Simulation summary

## wurtzite ZnO [P6₃mc], platinum atom occupying a zinc lattice site, charge +1, spin 1/2, about Cs symmetry, nucleus: O with 4 Zn at 1.97 to 1.98 Å, 5.2 Å from the atom with the most spin, mean of 2 alike
PBEsol on HSE06 geometries results
remark: rough, as it's sensitive to the k-mesh
¹⁷O hyperfine coupling (Axx + Ayy + Azz)/3: -10.7 MHz
anisotropic ¹⁷O hyperfine coupling constant b (A∥ = a + 2b): -1.69 MHz

## Sr_Hf–V_O pair at the 180° (010) DW in polar o-phase HfO₂ (Pca2_1), tetragonal distortion in antiphase across a Pbca-like boundary, polar layers not offset, net charge 0, pair at nonpolar parent coordinates (0, 0, 0) and (0.25, -0.25, -0.25), O site of coordination number 3, 53 Å² of boundary per pair, boundary motion with O traversing the cation plane
r2SCAN+rVV10 results
remark: not checked against measurements
domain-wall motion barrier without the defect, for the same wall area: 0.826 eV

## diamond cubic Si [Fd-3m], carbon at an interstitial site next to fluorine at an interstitial site, charge -1, atom: F with 1 Si at 1.67 Å, part of the defect
HSE06 ΔSCF on r2SCAN geometries results
remark: such values missed their lab check, which had only other elements; one k-point can split like atoms by about 0.3 eV
F 1s core-level shift with respect to the fluorine interstitial in the +1 charge state: -2.91 eV

## gas-phase dissociative ionization e⁻ + SnH3(iPr) → SnH2(iPr)⁺ + H + 2 e⁻
r2SCAN-D4//ωB97X-D3(BJ) results
remark: not checked against measurements
thermodynamic energy threshold E_thr at 0 K: 10.10 eV

## clean α-Al₂O₃(0001) surface, N atom (in C6H16NSi; bonded to 2 C and Si, and to Al of the surface) of reacted SiH3(NiPr2) (split into C6H16NSi (on Al and O) and H (on Al)), adsorbed at an areal density of 0.73/nm²
r2SCAN ΔSCF on r2SCAN+rVV10 geometries results
remark: its lab check passed, but had no case like this; other products may be lower
N 1s BE (vs. E_vac of the adsorbate-free surface, one-point calibration to experiment): 404.56 eV

## monoclinic ZnGaInO₄ [P2/m], hafnium atom occupying an indium lattice site next to an oxygen interstitial, Ga and Zn ordered in rows, charge +2, spin 1/2, on the In site with 6 O at a mean 2.19 Å, about Cs symmetry, nucleus: O with 1 Zn at 2.00 Å and 3 In at 2.14 to 2.18 Å, 3.95 Å from the atom with the most spin, mean of 2 alike
r2SCAN on HSE06 geometries results
remark: in a test radical the isotropic part was over 25% off the all-electron value
¹⁷O hyperfine coupling (Axx + Ayy + Azz)/3: -3.97 MHz
anisotropic ¹⁷O hyperfine coupling constant b (A∥ = a + 2b): -4.57 MHz

## bulk Si (Fd-3m) containing B_Si defects at a site fraction of 0.463% (2.3×10²⁰ cm⁻³), periodic neutral impurities, r2SCAN lattice of the undoped host, spin-orbit coupling neglected
TASK on r2SCAN geometries results
remark: not checked against measurements
energy difference between the valence band edge and the Fermi level (Ev − EF): 0.132 eV
Fermi level position below the conduction band minimum: 1.145 eV

## tungstenite (WS₂) [P6₃/mmc], barium atom occupying a tungsten lattice site
r2SCAN+rVV10 with HSE06 band edges results
remark: not converged with the cell's size; a charge may not be stable
(+/0) CTL above the VBM: 0.04 eV
(+/0) CTL below the CBM: 1.54 eV

## adsorbate-free Al (111) facet, intact adsorbed H2O, adsorbed at an areal density of 0.91/nm²
r2SCAN on r2SCAN+rVV10 geometries results
work function after adsorption: 3.56 eV

## triclinic ZrHfO₄ [P-1], carbon atom occupying a zirconium lattice site, alloy with ordered site occupancies
r2SCAN results
remark: this charge state isn't settled
nearest-neighbour C–O distance, charge state +4: 1.29 angstrom
displacement of C from the lattice site in charge state +4: 1.43 angstrom
nearest-neighbour C–O distance, charge state +3: 1.28 angstrom
displacement of C from the lattice site in charge state +3: 1.38 angstrom
nearest-neighbour C–O distance, charge state +1: 1.28 angstrom
displacement of C from the lattice site in charge state +1: 1.30 angstrom

## fluorite CoSi₂(111)/CoSi₂(111) interface (Si termination on both sides) with 8.2 × 10¹⁴ H atoms/cm², lower layer first, close-packed directions parallel, aligned electrodes
PBEsol results
remark: the same calculation in r2SCAN missed its lab check; an idealized interface
smallest work of separation among the possible fracture planes: 2.58 J m-2

## Cu(111) (clean surface), ordered monolayer of the phosphonic acid C6H2F5O3P (R-PO(OH)2 → RPO3H* + ½ H2, R = pentafluorophenyl), 2.6 molecules/nm², 1 per cell
optB88-vdW on rev-vdW-DF2 geometries results
remark: not checked against measurements
ΔE_rxn per molecule (vs uncoated surface + gas, negative if favourable): -1.57 eV

## free-standing wz-GaN(10-10) (bulk space group P6_3mc, thickness of 4 cation layers), nothing adsorbed on either face
r2SCAN+rVV10 results
remark: not checked against measurements
mean effective coordination number CN_eff for cation plane 1 from the top surface and its counterpart from the bottom surface: 3.4
mean effective coordination number CN_eff for cation plane 2 from the top surface and its counterpart from the bottom surface: 4.0

## Rb–Ta pair (neutral atoms, isolated), lowest-energy state found, zero impact parameter, as a function of c.m. collision energy
scalar-relativistic MP2 results
remark: not checked against measurements
classical turning point at 300 eV: 0.934 angstrom
classical turning point at 1000 eV: 0.688 angstrom

## amorphous mixed oxide of indium, gallium and zinc in the atomic proportions 4:2:3, O atom (bonded to 1 In, 1 Ga and 2 Zn; to 1 In, 1 Ga and 1 Zn without the defect; 3.01 Å from the defect) at interstitial H (charge +1; as a hydroxyl; nearest metals Zn at 2.4 Å, Zn at 2.5 Å, Zn at 2.6 Å, In at 2.8 Å and In at 3.6 Å)
LAK on r2SCAN geometries results
remark: such values missed their lab check; a learned potential made the glass; includes a lasting rearrangement of the glass
nuclear quadrupole coupling constant C_Q of ¹⁷O: 2.44 MHz

## (0001) surface of β-Si₃N₄ with NH₂ and NH coverages of 6.0 and 6.0 nm⁻², Ta atom (bonded to 5 Cl, and to N of the surface) of intact adsorbed TaCl5, adsorbed at an areal density of 0.67/nm²
HSE06 ΔSCF on r2SCAN+rVV10 geometries results
remark: not checked against measurements; a bond of the surface opens; less sure, as electrons probably drifted into a level that the hole pulls down; less sure for a transition metal in a compound
XPS chemical shift of Ta 4f7/2 vs. Ta bonded to 5 Cl in TaCl₅(g): -3.87 eV